Within DFT-LDA, NiAu2Zn3 [P4/mmm, No. 123] (remark: doubtful: it includes the strain energy of another functional's geometry) is found to have a heat of formation of -0.22 eV atom⁻¹.
A thin (11-20)-oriented layer of Y2PtTe (film thickness ~10 Å, plane indexed on the ordered lattice, Pd replacing the outermost Pt atoms) was studied in hybrid DFT (HSE06), where its DOS near E_F (about ±0.2 eV) equals 0.439 states/eV per atom.
Within BEEF-vdW, the (10-10) face of GdPdIn [P-62m, No. 189] (film thickness 6.6 Å) is found to have a work function φ of 3.23 eV.
A neutral Fe antisite on the Co site in FeCo2S4 [I41/amd, No. 141] (28-atom supercell, referenced to the pure elements) was studied in rMS-RPBEl (remark: doubtful: it includes the strain energy of another functional's geometry), where its formation enthalpy equals 0.37 eV.